Simulation summary

At the DFT-PBE level, IrPt2 (Immm) shows a largest Ir–ligand distance in the first coordination shell of 2.799 Å. According to DFT-r2SCAN, Ti3IrSi4 (Pm) ((001) biaxial strain, ε = +1.6%) has a largest Ir–ligand distance in the first coordination shell of 2.688 Å and a lattice strain perpendicular to the (001) planes of -1.778 %. At the DFT-PBEsol level, TiIrO4 (Cmmm) (+1% uniaxial strain parallel to [001]) shows a largest Ir–ligand distance in the first coordination shell of 1.981 Å and a strain averaged over the two transverse directions of -0.345 %. At the DFT-PBEsol level, MnIr3 (Cmcm) ((001) biaxial strain, ε = +1%) shows a largest Ir–ligand distance in the first coordination shell of 2.769 Å and a lattice strain perpendicular to the (001) planes of -0.601 %. At the DFT-r2SCAN level, IrNi3Si4 (Cc) (+1.6% uniaxial strain parallel to [001]) shows a largest Ir–ligand distance in the first coordination shell of 2.475 Å and a strain averaged over the two transverse directions of -0.495 %. At the DFT-PBE level, NaLiIr2O4 (P2/m) ((010) biaxial strain, ε = -1.2%) shows a largest Ir–ligand distance in the first coordination shell of 2.105 Å and a lattice strain perpendicular to the (010) planes of 0.681 %. At the DFT-PBE level, IrNiGe2 (Pmn2_1) ((001) biaxial strain, ε = +2%) shows a largest Ir–ligand distance in the first coordination shell of 3.005 Å and a lattice strain perpendicular to the (001) planes of -2.266 %. According to DFT-r2SCAN, CaIrS2O (Cmcm) has a largest Ir–ligand distance in the first coordination shell of 2.347 Å. According to DFT-PBEsol, IrPtSi2 (P2_1/m) ((100) biaxial strain, ε = +1.5%) has a largest Ir–ligand distance in the first coordination shell of 3.051 Å and a lattice strain perpendicular to the (100) planes of -0.835 %. According to DFT-r2SCAN, Ir2Pt2GeSi3 (Pm) (+2% uniaxial strain parallel to [100]) has a largest Ir–ligand distance in the first coordination shell of 3.063 Å and a strain averaged over the two transverse directions of -0.535 %. According to DFT-r2SCAN, Ru3Ir (Pmm2) ((010) biaxial strain, ε = +0.75%) has a largest Ir–ligand distance in the first coordination shell of 2.739 Å and a lattice strain perpendicular to the (010) planes of -0.402 %. At the DFT-PBEsol level, RhIrO4 (Cmmm) (P = 8 GPa) shows a largest Ir–ligand distance in the first coordination shell of 1.958 Å and a ΔV/V_0 of -2.708 %. According to DFT-PBEsol, Ti4Ir7Co (C2/m) (at 10 GPa) has a largest Ir–ligand distance in the first coordination shell of 2.989 Å and a ΔV/V_0 of -3.415 %. According to DFT-r2SCAN, Ti2IrPdSi4 (Pm) (+1.5% uniaxial strain parallel to [010]) has a largest Ir–ligand distance in the first coordination shell of 2.645 Å and a strain averaged over the two transverse directions of -0.701 %. At the DFT (LDA) level, WIrO4 (Cmmm) (-0.8% uniaxial strain parallel to [010]) shows a largest Ir–ligand distance in the first coordination shell of 1.998 Å and a strain averaged over the two transverse directions of 0.172 %. According to DFT-PBE, IrPt2PdSi4 (Pm) (+3% uniaxial strain parallel to [001]) has a largest Ir–ligand distance in the first coordination shell of 3.011 Å and a strain averaged over the two transverse directions of -0.986 %. According to DFT-PBEsol, PtIrGe2 (Pmc2_1) ((001) biaxial strain, ε = -0.8%) has a largest Ir–ligand distance in the first coordination shell of 3.019 Å and a lattice strain perpendicular to the (001) planes of 0.651 %. At the DFT-PBEsol level, IrMn (C2/m) ((001) biaxial strain, ε = -1.5%) shows a largest Ir–ligand distance in the first coordination shell of 2.643 Å and a lattice strain perpendicular to the (001) planes of 0.568 %. According to DFT-PBE, W2IrAg (Pmm2) (P = 3 GPa) has a largest Ir–ligand distance in the first coordination shell of 2.858 Å and a ΔV/V_0 of -1.097 %. According to DFT-PBE, Ir3Pt (Cmmm) (+2.4% uniaxial strain parallel to [100]) has a largest Ir–ligand distance in the first coordination shell of 2.814 Å and a strain averaged over the two transverse directions of -0.652 %. According to DFT-r2SCAN, TiIrSi2 (P2_1/m) ((001) biaxial strain, ε = +1%) has a largest Ir–ligand distance in the first coordination shell of 2.604 Å and a lattice strain perpendicular to the (001) planes of -1.109 %. At the DFT-PBEsol level, WRuIr2 (Pmm2) (+2% uniaxial strain parallel to [001]) shows a largest Ir–ligand distance in the first coordination shell of 2.855 Å and a strain averaged over the two transverse directions of -0.451 %. At the DFT-r2SCAN level, Ir2PtNiSi4 (Pm) ((100) biaxial strain, ε = -2%) shows a largest Ir–ligand distance in the first coordination shell of 2.878 Å and a lattice strain perpendicular to the (100) planes of 1.470 %. According to DFT-PBEsol, Ru4Ir (Cm) (-1.5% uniaxial strain parallel to [010]) has a largest Ir–ligand distance in the first coordination shell of 2.727 Å and a strain averaged over the two transverse directions of 0.353 %.